- tetragonal GeS₂ (germanium(IV) sulfide) [I4̄2d, no. 122], Pt atom occupying a Ge lattice site, 1 in every 10 substituted: SOGGA net spin magnetisation per cell 1.999 μB, largest atomic spin magnetic moment 0.573 μB
- H4CoO2Br2 [C2/m], neutral H vacancy, 27-atom cell: PBEsol net spin magnetisation per cell 10 μB
- ScTlIn2Cl6 [R3], Zn substituting for Tl, 1 in 4: HLE17 net spin magnetisation per cell 0.993 μB, largest atomic spin magnetic moment 0.270 μB
- Ni3In [P63/mmc], Sb substituting for In, 1 in 6: AM05 (remark: doubtful) net spin magnetisation per cell 0.802 μB
- orthorhombic GaMg₂N₄P [Pmn2₁, no. 31], Hg atom occupying a Ga lattice site, 1 in every 4 substituted: TASK net spin magnetisation per cell 0.997 μB, largest atomic spin magnetic moment 0.307 μB
- monoclinic magnesium zinc oxide (MgZn₂O₃) [Pm, no. 6], neutral Mg monovacancy (site 2 of 2), supercell size: 24 atoms: r2SCAN+D3(BJ) net spin magnetisation per cell 2 μB, largest atomic spin magnetic moment 0.433 μB
- M'-yttrium tantalate, Rh atom occupying a Ta lattice site, 1 in every 4 substituted: AM05+U+SOC net spin magnetisation per cell 1.962 μB, largest atomic spin magnetic moment 0.936 μB, largest absolute orbital contribution to an atom's magnetic moment 0.095 μB
- trigonal Al₃Ca₃O₁₄SbSi₂ [P321, no. 150], N atom occupying an O lattice site (next to 1 Al and 1 Si), 1 in every 42 substituted: r2SCAN (remark: doubtful: the cell isn't fully relaxed) net spin magnetisation per cell 1 μB, largest atomic spin magnetic moment 0.589 μB
- triclinic BiSbSc₂Te₆ [P1, no. 1], As atom occupying a Te lattice site (site 4 of 6), 1 in every 18 substituted: TM (remark: doubtful: the moment doesn't fit the electron count, so bands are partly filled on this k-mesh) net spin magnetisation per cell 0.778 μB, largest atomic spin magnetic moment 0.225 μB
- triclinic potassium copper bismuth chloride (KCu₂BiCl₆) [P1̄, no. 2], neutral Cl monovacancy, supercell size: 30 atoms: PBEsol net spin magnetisation per cell 1 μB, largest atomic spin magnetic moment 0.358 μB
- monoclinic cesium potassium indium iodide (CsKIn₂I₄) [P2/m, no. 10], neutral In monovacancy (site 1 of 2), supercell size: 32 atoms: r2SCAN net spin magnetisation per cell 1 μB, largest atomic spin magnetic moment 0.084 μB
- CaGe2O5 [P-1], Nb substituting for Ca, 16.7% Nb: r2SCAN (remark: doubtful: the moment doesn't fit the electron count, so bands are partly filled on this k-mesh) net spin magnetisation per cell 2.134 μB, largest atomic spin magnetic moment 1.171 μB
- D019 Fe3Ga [P63/mmc]: r2SCAN net spin magnetisation per cell 44.53 μB, largest atomic spin magnetic moment 2.634 μB [observed: Fe3Ga (Fm-3m): ordered moment = 2.18 μB (for Fe, 298 K, site D)]
- beta-vanadium(V) oxide, Se atom occupying a vanadium lattice site (4-fold site), 1 in every 8 substituted: r2SCAN+D3(BJ)-ATM net spin magnetisation per cell 1 μB, largest atomic spin magnetic moment 0.123 μB
- tetragonal calcium lead titanium oxide (CaPbTi₂O₆) [P4mm, no. 99], neutral Ca-on-Ti antisite (site 2 of 2), supercell size: 40 atoms: r2SCAN (remark: doubtful) net spin magnetisation per cell 0.213 μB, largest atomic spin magnetic moment 0.060 μB
- tetragonal gold thallium sulfide (AuTlS₂) [P4/mbm, no. 127], Co atom occupying an Au lattice site, 1 in every 8 substituted: BLYP net spin magnetisation per cell 1.926 μB, largest atomic spin magnetic moment 1.422 μB
- rhombohedral Sb₄Te₃ [R3̄m, no. 166], Mn atom occupying a Sb lattice site (6-fold site), 1 in every 28 substituted: r2SCAN (remark: doubtful: the moment doesn't fit the electron count, so bands are partly filled on this k-mesh) net spin magnetisation per cell 4.5 μB, largest atomic spin magnetic moment 4.508 μB
- monoclinic Cl₂Cs₂F₄Hf [C2/m, no. 12], Te atom occupying a Cl lattice site, 1 in every 8 substituted: r2SCAN net spin magnetisation per cell 1 μB, largest atomic spin magnetic moment 0.605 μB
- orthorhombic thallium copper hafnium selenide (TlCuHfSe₃) [Cmcm, no. 63], Cd atom occupying a Tl lattice site, 25% Cd doping: MGGAC net spin magnetisation per cell 0.996 μB, largest atomic spin magnetic moment 0.251 μB
- tetragonal beryllium zinc telluride (BeZnTe₂) [I4̄2d, no. 122], Ga atom occupying a Zn lattice site, 1 in every 8 substituted: M08-HX (remark: doubtful) net spin magnetisation per cell 0.500 μB, largest atomic spin magnetic moment 0.152 μB
- Ca2Al2O5 [Ima2], Na substituting for Al (4-fold site), 1 in 8: r2SCAN+D3(BJ)-ATM (remark: doubtful: the moment doesn't fit the electron count, so bands are partly filled on this k-mesh) net spin magnetisation per cell 1.778 μB, largest atomic spin magnetic moment 0.449 μB
- monoclinic Al₂Cu₂S₃Se [C2, no. 5], Co atom occupying a Cu lattice site, 1 in every 8 substituted: r2SCAN+rVV10 net spin magnetisation per cell 2 μB, largest atomic spin magnetic moment 1.777 μB
- rhombohedral zinc bismuth manganese oxide (ZnBi₂MnO₆) [R3, no. 146], neutral Zn-on-Bi antisite (site 1 of 2), supercell size: 30 atoms: PBEsol+U net spin magnetisation per cell 8 μB, largest atomic spin magnetic moment 3.079 μB
- rhombohedral SnS₂ (tin(IV) sulfide) [R3̄m, no. 166], Sc atom occupying a Sn lattice site (site 2 of 2), 1 in every 12 substituted: MS0 net spin magnetisation per cell 0.985 μB, largest atomic spin magnetic moment 0.085 μB
- 15R-silicon carbide [R3m, no. 160], Mn atom occupying a Si lattice site (site 2 of 5), 1 in every 20 substituted: MS1 net spin magnetisation per cell 3.001 μB, largest atomic spin magnetic moment 3.025 μB
- monoclinic gallium(II) telluride [C2/m, no. 12], Hg atom occupying a Ga lattice site (site 1 of 3), 5.56% Hg doping: r2SCAN+D3(BJ)-ATM (remark: doubtful) net spin magnetisation per cell 0.250 μB, largest atomic spin magnetic moment 0.031 μB
- hexagonal Se₃TeW₂ [P6̄m2, no. 187], neutral W monovacancy (site 1 of 3), supercell size: 36 atoms: TM (remark: doubtful: the moment doesn't fit the electron count, so bands are partly filled on this k-mesh) net spin magnetisation per cell 0.692 μB, largest atomic spin magnetic moment 0.057 μB
- akimotoite (magnesium metasilicate), H atom occupying an O lattice site, 1 in every 42 substituted: r2SCAN (remark: doubtful: the cell isn't fully relaxed) net spin magnetisation per cell 1 μB, largest atomic spin magnetic moment 0.115 μB
- nevskite (bismuth monoselenide), Cd atom occupying a Bi lattice site (site 2 of 3), 1 in every 18 substituted: HSE06+D3(BJ) (remark: doubtful) net spin magnetisation per cell 0.000 μB, largest atomic spin magnetic moment 0.000 μB
- tetragonal intermetallic Ti₄RhCo [P4/mmm, no. 123], neutral Co-on-Ti antisite (next to 4 Co, 1 Rh and 9 Ti), supercell size: 24 atoms: r2SCAN (remark: doubtful) net spin magnetisation per cell 5.809 μB
- monoclinic Al₂BInP₄ [Pm, no. 6], Sn atom occupying a P lattice site (site 4 of 4), 1 in every 16 substituted: LDA (remark: doubtful) net spin magnetisation per cell 0.421 μB, largest atomic spin magnetic moment 0.078 μB
- Eu2Hf2O7 [Fd-3m], F substituting for O (next to 4 Eu), 1 in 28: HSE06 net spin magnetisation per cell 49 μB, largest atomic spin magnetic moment 6.138 μB